Calculated properties

Crystal & Space group & Case & Method & Remark & Result \\
\hline
tetragonal ordered Mg0.5Zn0.5Se & #115 & Ag substitutional on Zn, an ordered alloy, in the growth that favours it most, with chemical potentials relative to the elements of -0.15 eV for Ag and -1.59 eV for Zn & r2SCAN+rVV10 with HSE06 band edges + a polaron self-interaction correction & not checked against measurements & formation energy in the 0 charge state with the Fermi level at the valence band maximum 0.78 eV \\
amorphous Ga-Zn oxide (Ga:Zn = 5:1) & - & Zn atom (bonded to 4 O; to 6 O without the defect; 2.69 Å from the defect) at an O vacancy (charge 0; the missing O was bonded to 3 Ga and 1 Zn; nearest metals Ga at 1.6 Å, Ga at 1.8 Å, Ga at 2.1 Å, Zn at 2.7 Å and Ga at 3.5 Å) & HSE06 on r2SCAN geometries & such values missed their lab check; a learned potential made the glass & ⁶⁷Zn quadrupolar coupling constant C_Q -19.3 MHz \\
decomposition of adsorbed Ru(PF3)3 to adsorbed Ru(PF3)2 and adsorbed PF3 on the Ru(0001) surface & - & - & harmonic transition-state theory on optB88-vdW//rev-vdW-DF2 & the same calculation in rev-vdW-DF2 missed its lab check on barriers; a ligand is bound by another atom than usual; an earlier saddle may be higher & log10 kb (s⁻¹ per site, unit coverages) at 300 °C 8.0 \\
wurtzite ZnO & P63mc & S on O's site next to a vacancy of Zn, in its lowest form at each charge & DFT-r2SCAN & not checked against measurements & relaxation volume in charge state +1 with the Fermi level at the valence band maximum 8.6 Å^3; ΔV_rel (q = +1, EF = EC) 10.2 Å^3; change in formation energy per unit tensile biaxial strain in the (001) plane for charge state +1 with the Fermi level at the valence band maximum -67 meV/%; dE_f/dε for uniaxial stress ∥ [100] (ε > 0 in tension, q = +1, EF = E_VBM, min. over orientations) -38 meV/%; formation energy change per unit tensile strain under [100] uniaxial stress, highest value over orientations, q = +1, EF at the valence band maximum 10 meV/% \\